First-principles data

Compound	Symmetry	Functional	Result
monoclinic praseodymium scandium borate	-	r2SCAN	mean on site force constant (Pr) 191 N/m; mean on site force constant (Sc) 262 N/m; mean on site force constant (B) 614 N/m; mean on site force constant (O) 325 N/m
YSnF$_7$	P2$_1$/c	r2SCAN	mean on site force constant (Y) 257 N/m; mean on site force constant (Sn) 575 N/m; mean on site force constant (F) 133 N/m
BaLu$_2$O$_4$	Fd$\bar{3}$m	r2SCAN	mean on site force constant (Ba) 142 N/m; mean on site force constant (Lu) 219 N/m; mean on site force constant (O) 149 N/m
SD-Li$_2$PO$_2$N	-	r2SCAN	mean on site force constant (Li) 77 N/m; mean on site force constant (P) 911 N/m; mean on site force constant (O) 325 N/m; mean on site force constant (N) 463 N/m
MnAl2AsO8	Cmmm	r2SCAN+U	mean on site force constant (Mn) 402 N/m; mean on site force constant (Al) 258 N/m; mean on site force constant (As) 423 N/m; mean on site force constant (O) 271 N/m
Mg$_2$MnSnO$_6$	R3	r2SCAN+U	mean on site force constant (Mg) 182 N/m; mean on site force constant (Mn) 429 N/m; mean on site force constant (Sn) 417 N/m; mean on site force constant (O) 225 N/m
LiSrSbS$_3$	P2$_1$/c	r2SCAN	mean on site force constant (Li) 24 N/m; mean on site force constant (Sr) 75 N/m; mean on site force constant (Sb) 166 N/m; mean on site force constant (S) 93 N/m
La$_6$MnSn$_2$S$_{14}$	P3	r2SCAN	mean on site force constant (La) 110 N/m; mean on site force constant (Mn) 63 N/m; mean on site force constant (Sn) 246 N/m; mean on site force constant (S) 105 N/m
Ca$_2$Si$_9$B$_{36}$C	Cm	r2SCAN	mean on site force constant (Ca) 103 N/m; mean on site force constant (Si) 243 N/m; mean on site force constant (B) 319 N/m; mean on site force constant (C) 392 N/m
FeOF (iron(III) oxyfluoride)	P4$_2$/m	r2SCAN+U	mean on site force constant (Fe) 274 N/m; mean on site force constant (O) 232 N/m; mean on site force constant (F) 104 N/m
CuTaO$_3$	C2/m	r2SCAN	mean on site force constant (Cu) 161 N/m; mean on site force constant (Ta) 531 N/m; mean on site force constant (O) 250 N/m
Cu2MnGeS4	Pmn21	r2SCAN	mean on site force constant (Cu) 65 N/m; mean on site force constant (Mn) 104 N/m; mean on site force constant (Ge) 234 N/m; mean on site force constant (S) 152 N/m